Calculated properties

G0W0 with spin-orbit coupling gives SrCaLaNbO6 (space group Pc) a computed energy band gap of 5.77 eV.
r²SCAN gives a neutral copper monovacancy (VCu) in Au₅Cu₄ (space group I4/mmm, #139) (Cu-rich) a formation energy E_f of 0.57 eV.
HSE gives Ca₂₆O₅₄Pb (space group I4/mmm, #139) a computed band gap in the presence of spin-orbit coupling of 4.46 eV.
HSE gives Se₂Si (space group P2₁/c, #14) a computed minimum direct band gap of 3.25 eV and a computed band gap in the presence of spin-orbit coupling of 3.24 eV. Measurements on Se2Si (phase not stated) find a band gap of 2.4 eV.
r2SCAN+rVV10 gives As₅Ba₂Cs (space group Cmc2₁, #36) a heat of formation of -0.92 eV/atom.
r²SCAN gives a (0001)-oriented CdHf₂Rh₃ surface (space group P3̄m1, #164) a surface energy of 1.52 J m-2.
r²SCAN predicts that AsAu₅Pd₆ (space group P4mm, #99) has a bulk modulus B of 162 GPa.
a fit to the RPA's screening (on r2SCAN's bands) gives C₃Li₄ (space group C2/m, #12) a screening parameter of 1.24 Å⁻¹.